Calculated properties

Formula	Space group	System	Theory	Remark	Result
amorphous SiO2 surface bearing 4.1 OH groups per nm²	-	reaction AlMe3 → AlC2H6* + CH3* (AlMe3 = trimethylaluminium), 1.45 nm² periodic slab, gas held at 10 Pa	transition-state theory on r2SCAN+rVV10	this method missed its lab check on sticking probabilities; one patch of a glass that a learned potential made; the slab has a lower form; with estimated vibrations	log10 of the frequency factor for reaction of the adsorbed molecule in s⁻¹ at 250 °C 12.9; log k (base 10, k in s⁻¹) for the surface reaction from the adsorbed state at 250 °C -12.7
gold dialuminide	Fm-3m	H bound to the Al vacancy, H adjacent to 1 Au and 1 Al	r²SCAN	-	energy quantum of the softest of the three localised hydrogen vibrations with the host held fixed 57 meV; intermediate ħω of the three localized H modes in a rigid host lattice 112 meV; vibrational quantum hν of H in a rigid host (stiffest of three modes) 151 meV
Si2N2O	Cmc21	O on N's site next to interstitial H, charge -1, spin 1/2, about C1 symmetry, nucleus: O with 2 Si at 1.66 to 1.76 Å, 1.76 Å from the atom with the most spin	PBEsol on HSE06 geometries	this charge is never the stable one	a_iso(¹⁷O) -80.1 MHz; electron–nuclear dipolar coupling constant T for ¹⁷O (A∥ = A_iso + 2T) -30.9 MHz; ¹⁷O NQCC 3.33 MHz; net spin within the atom's Voronoi cell 0.185 electrons
In/Nb co-substituted ZrO2 (monoclinic, P21/c) with cation fractions of 12.5% and 12.5%, respectively	-	unstressed, disorder represented by a single Zr24In4Nb4O64 quasirandom cell	HSE	-	mean static relative permittivity at constant strain 20.7; lowest principal static dielectric constant at constant strain 16.7; second-largest principal static permittivity at constant strain 21.8; largest eigenvalue of the static dielectric tensor at fixed strain 23.7
hydrogen-terminated silicon (111) surface (one H per topmost atom) after uptake of 2.6 HCl per square nanometer	-	recoil ejection of Cl from the surface, topmost Cl, bonded to 1 surface Si atom, initial velocity along the outward normal, 1.15 nm² supercell, T = 0 K	r²SCAN	Bader's method divides the host's own bonds unreliably	avg. Bader charge (bonded Si neighbors, pre-kick) 1.85 e
4H-SiC	P63mc	C on Si's site next to Mg on Si's site, 4H polytype, charge 0, C1 but nearly Cs symmetry, local vibrational mode: the 2nd highest of 4	r²SCAN	the ground state's spin is unsure; may lie within the host's longitudinal optical band	fraction of the mode's kinetic energy localized on the defect's C atom 0.45; fraction of the mode's kinetic energy on one C atom 1.42 Å from the defect C atom 0.16; fractional contribution to the mode's kinetic energy from one C neighbor 1.56 Å from the defect C (top contributor of 2 such neighbors) 0.10; E_kin(atom)/E_kin(mode) for C at 1.56 Å from the defect C (smaller ratio of 2 such atoms) 0.10; inclination to the c axis of the motion of the carbon atom in the defect 90 °
L12 NbRu3	Pm-3m	r2SCAN lattice parameters and atomic positions	GGA-PBEsol	-	resistivity–mean free path product, constant-λ approximation 4.84 ×10⁻¹⁶ Ω m²
a-HfO2 with an areal fluorine density of 6.7×10¹⁴ cm⁻²	-	ligand transfer F* + Al(CH3)3 → CH3* + AlF(CH3)2, which hands CH3 to a top Hf atom (originally bonded to 5 F and 1 O), 1.19 nm² surface cell	HSE06-D3(BJ)//r2SCAN+rVV10	r2SCAN+rVV10 missed its lab check on barriers; a higher saddle may lie on the way; a lower path may exist; one patch of a glass that a learned potential made; the surface is metastable, as it has a lower form	activation barrier relative to the adsorbed state 0.60 eV; transition-state energy relative to the separated reactants -0.59 eV; reverse reaction barrier with the products still adsorbed 0.94 eV; effective barrier including desorption, defined as the largest rise from any state to a later state 1.68 eV
low-density a-InGaZnO4 (ρ = 4.75 g/cm³)	-	O atom (bonded to 1 Ga and 2 Zn; 3.87 Å from the defect) at interstitial H (charge -1; as H on metal; nearest metals Ga at 1.6 Å, Ga at 2.0 Å, Ga at 2.8 Å, Zn at 3.3 Å and In at 3.4 Å)	r²SCAN	not checked against measurements; a learned potential made the glass; usually not the lowest form at this charge; without the cell's charged background, about 0.2 eV higher per unit of positive charge; with the core hole its sign may differ	initial-state O 1s core-level shift (CLS) from the mean O binding energy in the defect-free film -0.16 eV; defect-induced initial-state shift in the O 1s binding energy of the same atom -0.08 eV
pristine Rh(111) surface	-	reaction MoCl5 → MoCl4* + Cl* (dissociative adsorption), 0.99 nm² surface cell	rev-vdW-DF2//r2SCAN+rVV10	not checked against measurements; its electronic state is in doubt; r2SCAN+rVV10's magnetism here may be an artefact	adsorption energy of the reactant before it reacts (negative values mean binding) -4.32 eV; energy change on going from the separated reactants to the product -4.53 eV; ΔE_rxn from the separated reactants to the product, at the most favourable site found -4.58 eV
reaction Al(C2H5)(acac)* → Al(acac)* + C2H5* on Al-terminated RuAl(100)	-	acac: acetylacetonate	optB88-vdW//rev-vdW-DF2	this method puts whole depositions too far uphill	reaction energy E_rxn, non-interacting separate adsorbates 0.66 eV
Ba-Pt-Ga compound BaPt2Ga2	P2_1/c	crystal structure from r²SCAN, cell edges b, c, a in order of increasing length	PBEsol + Boltzmann transport with a constant relaxation time	the same calculation in r2SCAN missed its lab check on Hall coefficients for a constant mean free path; a component's sign depends on the scattering that is assumed; so anisotropic that a polycrystal's value can lie far from the mean	ordinary ⟨RH⟩ (295 K, B → 0, orientation average) 8.45 ×10⁻¹⁰ m³/C
corundum (aluminum(III) oxide)	-	Co atom occupying an Al lattice site, -1 charge state with 3 unpaired e⁻	r²SCAN	-	smallest eigenvalue of the on-site force-constant matrix of Co 12.6 eV/Å²; intermediate principal on-site spring constant k_mid of cobalt 19.3 eV/Å²; maximum principal value of the onsite force-constant tensor Φii of the cobalt atom 19.3 eV/Å²
perovskite-type CaTiO3	-	Pnma phase, no external stress, a ≤ b ≤ c in pseudocubic notation	GGA-PBEsol	the same calculation in r2SCAN+rVV10 missed its lab check; the soft mode is very sensitive to the pseudopotentials; its symmetry isn't settled	ω_soft (E ∥ a) 55 cm-1; soft TO mode frequency for E ∥ b 8 cm-1; polar soft-mode frequency ωSM along c 8 cm-1; relative contribution of the soft mode to the lattice dielectric constant along a 0.71; soft-mode fraction of the ionic dielectric constant along b 0.98; soft-mode fraction of the ionic dielectric tensor component ε_ion,cc 0.98
a-In-Zn-O (cation ratio In:Zn = 1:3)	-	O atom (bonded to 4 Zn; 3.51 Å from the defect) at an O vacancy (charge 0; the missing O was bonded to 1 In and 3 Zn; nearest metals Zn at 1.6 Å, Zn at 1.8 Å, In at 1.9 Å, Zn at 3.1 Å and Zn at 3.2 Å)	HSE06 on r2SCAN geometries	such values missed their lab check; a learned potential made the glass; it may ionize in a larger cell	¹⁷O quadrupole coupling C_Q (eQV_zz/h) -3.31 MHz
elementary step CCCHCO* + * → CHCC* + CO* on Ru(10-11)	-	-	harmonic transition-state theory on optB88-vdW//rev-vdW-DF2	the same calculation in rev-vdW-DF2 missed its lab check on barriers	log10(kf/s⁻¹) at 200 °C 8.4; log10(kf/s⁻¹) at 300 °C 9.3; log10(kf/s⁻¹) at 400 °C 10.0; 300 °C reverse rate constant per site at unit coverages, log10(k/s⁻¹) 1.3
reaction MoF5* + H* → MoF4* + HF* on Si-terminated Mo3Si(110)	-	-	harmonic transition-state theory on optB88-vdW//rev-vdW-DF2	the same calculation in rev-vdW-DF2 missed its lab check on barriers; a lower path, on which other bonds change too, may exist	log10 of the site-normalized forward rate constant in s⁻¹ at unit coverages, 200 °C 1.4; log10 of the site-normalized forward rate constant in s⁻¹ at unit coverages, 300 °C 3.6; log10 of the site-normalized forward rate constant in s⁻¹ at unit coverages, 400 °C 5.2
H-terminated Si(001)-(2×1) except at the reaction site	-	reaction AsH3(g) → AsH2* + H* (dissociative adsorption) at the two atoms of one dimer (bare Ge and bare Ge), 2.36 nm² surface cell	transition-state theory on rev-vdW-DF2//r2SCAN+rVV10	r2SCAN+rVV10 missed its lab check on barriers	log10 of the rate constant in s⁻¹ from the adsorbed state at 800 °C 9.6; log10 of the rate constant in s⁻¹ from the adsorbed state at 1000 °C 10.0
wurtzite CoO(0001) with 5.7 bridging OH per nm² (a model of cobalt's native oxide)	-	reaction MoCl5 → MoCl4* + Cl* at a full inhibitor layer of acetylacetone (enol) (bound by Hacac + OH* → C5H7O2* + H2O; 2.8 per nm²), less one molecule per cell,, 1.40 nm² cell	r2SCAN+rVV10	not checked against measurements; a product has no bond to the surface, and might desorb; a surface atom is drawn up, over an unknown barrier	energy change of reaction from isolated reactants to adsorbed products -3.52 eV
hydrogenated amorphous silicon nitride (SiN:H) with 20% H (modelled as Si44N62H26)	-	reaction Si-N + H2O → Si-OH + H-N of one molecule with one Si-N bond, at one 1.76 Å bond picked as typical, with the attacked Si bonded to 4 N, and the leaving N to 3 Si at angles of 120° and 122° to the bond, in the product	r2SCAN+rVV10	the glass is a bond-switching model; other bonds change too; the attacked bond doesn't fully break	atoms-in-molecules (AIM) charge on the Si undergoing attack 3.09 e; Bader charge on the leaving N atom -1.98 e; partial charge (Bader) on the molecule's O -1.53 e; net Bader charge on the transferring H 0.43 e
the gas-phase reaction Zr(SiCl3)Cl3 → ZrCl3 + SiCl3	-	-	r2SCAN-D4//PBE0-D3(BJ)	not checked against measurements	enthalpy of bond dissociation at 298 K 221.9 kJ mol⁻¹
amorphous 1:3:2 indium-gallium-zinc oxide	-	Ga atom (neighbours O at 1.78, 1.83, 1.88 and 2.04 Å; nearest metal Ga at 2.85 Å; 3.0 Å from the defect) at an O vacancy (charge +2; the missing O was bonded to 1 In and 2 Ga; nearest metals Ga at 2.2 Å, In at 2.6 Å, Ga at 3.0 Å, Zn at 3.4 Å and In at 3.5 Å)	HSE06 ΔSCF on r2SCAN geometries	not checked against measurements; a learned potential made the glass; includes a lasting rearrangement of the glass; without the cell's charged background, about 0.2 eV higher per unit of positive charge	Ga 2p binding energy relative to the average for gallium in the defect-free film 0.69 eV
aluminium nitride	-	Mg atom occupying an Al lattice site	DD-RSH-CAM	-	dNN(Mg–N) at q = 0 1.98 Å; Mg dopant offset from the lattice site at q = 0 0.15 Å; dNN(Mg–N) at q = -1 2.02 Å; Mg dopant offset from the lattice site at q = -1 0.01 Å
gas-phase EI fragmentation CH3Br + e⁻ → [CH3]⁺ + Br + 2e⁻	-	-	CCSD(T)//ωB97X-D3(BJ)	-	thermodynamic threshold energy at 0 K 12.71 eV